formula	symmetry	theory	result
Sc₃TiGa₄	Pmma	r2SCAN	electronic density of states at the Fermi level N(E_F) 0.39 per eV per atom
Lu2ZnO4	C2/m	GW (G₀W₀@r²SCAN)	computed smallest direct gap 4.98 eV; quasi-particle pole strength at the valence band top 0.78; QP weight at the CBM 0.84; computed SOC-corrected band gap 4.93 eV; computed lowest direct bandgap including spin-orbit interaction 4.93 eV
Ni2V2O7	P21/c	r²SCAN+U	elastic tensor component C11 193 GPa; elastic tensor component C12 73.3 GPa; elastic tensor component C13 77.1 GPa; elastic tensor component C22 198 GPa; elastic tensor component C23 85.2 GPa; elastic tensor component C33 196 GPa
Ca₃PbBr₆Cl₂	C2/m	r²SCAN+rVV10 shifted to the HSE06 gap	static refractive index n(0) 1.88; electronic part of the relative permittivity (ε_el) 3.54; optical constant n at 589 nm 1.93; Δn (long-wavelength limit) 0.040; Δn at 589 nm 0.044; Abbe number (ν_d) 24